DFT results

| Compound | Space group | Functional | Reflectivity for light of wavelength 450 nm [%] | Reflectivity for light of wavelength 550 nm [%] | Reflectivity for light of wavelength 633 nm [%] | Reflectivity for light of wavelength 650 nm [%] |
|---|---|---|---|---|---|---|
| Ti2MnCo3 | Cmmm | r2SCAN meta-GGA | 56 | 54 | 50 | 50 |
| Ti4GaC2Sb | P-6m2 | r2SCAN meta-GGA | 39 | 49 | 56 | 56 |
| Nb3B2As | P63/mmc | r2SCAN meta-GGA | 48 | 51 | 50 | 50 |
| PaCu4Si3 | P4/mmm | r2SCAN meta-GGA | 47 | 57 | 58 | 58 |
| MgIn8Ga6 | R-3 | r2SCAN meta-GGA | 79 | 80 | 79 | 79 |
| ZrCu4Zn8 | I4/mmm | r2SCAN meta-GGA | 50 | 55 | 65 | 67 |
| LaY3Sb4 | Cmmm | r2SCAN+rVV10 | 38 | 38 | 38 | 38 |
| SmRuSi | P4/nmm | r2SCAN meta-GGA | 46 | 46 | 40 | 42 |
| CoInSn2Te | P4/mmm | r2SCAN+rVV10 | 62 | 61 | 57 | 57 |
| MgNi5Zn4 | P4/mmm | r2SCAN meta-GGA | 42 | 57 | 62 | 63 |
| Zr4TaRu5 | P4/mmm | r2SCAN meta-GGA | 51 | 51 | 51 | 52 |
| Y2IrSn4 | Amm2 | r2SCAN meta-GGA | 51 | 51 | 51 | 50 |
| TiTaCAs | P-6m2 | r2SCAN meta-GGA | 49 | 48 | 54 | 55 |
| BaRuZn3 | Imma | r2SCAN meta-GGA | 34 | 40 | 52 | 52 |
| ScNi6As4 | P-6m2 | r2SCAN meta-GGA | 47 | 46 | 46 | 47 |
| SrZn2InGe | I4mm | r2SCAN meta-GGA | 59 | 53 | 49 | 50 |
| Ba3Pt | Cmcm | r2SCAN+rVV10 | 31 | 51 | 55 | 55 |
| Pd5Ag5Au2 | C2/m | r2SCAN meta-GGA | 52 | 57 | 60 | 61 |
| ordered SrHf0.5Zr0.5As2 | P2/m | r2SCAN meta-GGA | 26 | 41 | 44 | 44 |
| GaGe2Bi | I-42d | r2SCAN+rVV10 | 47 | 41 | 42 | 43 |
| Mg2Pd7Sb2 | Imm2 | r2SCAN meta-GGA | 49 | 58 | 60 | 61 |
| Ti4NbNi5Sn5 | R3m | r2SCAN meta-GGA | 52 | 56 | 55 | 55 |
| CaLa2Ni2 | P4/mbm | r2SCAN meta-GGA | 52 | 61 | 58 | 58 |
| Pt6SnTe2 | I4mm | r2SCAN meta-GGA | 53 | 60 | 60 | 58 |
| CuInAl | P4/nmm | r2SCAN meta-GGA | 76 | 61 | 48 | 47 |
| MnFe3 | P63/mmc | r2SCAN meta-GGA | 60 | 61 | 61 | 61 |
| HfTiPd | P4/mmm | r2SCAN meta-GGA | 62 | 60 | 63 | 62 |
| Sr2Ag4AuZn3 | P-4m2 | r2SCAN meta-GGA | 77 | 78 | 76 | 75 |
| LaNi4Al8 | I4/mmm | r2SCAN meta-GGA | 52 | 51 | 50 | 51 |
| Y2SnGe2 | P4/mbm | r2SCAN meta-GGA | 50 | 52 | 59 | 60 |
| ScMg2Zn3 | P4/mmm | r2SCAN meta-GGA | 60 | 63 | 64 | 66 |
| Ta4Rh5 | I4/mmm | r2SCAN meta-GGA | 57 | 57 | 56 | 55 |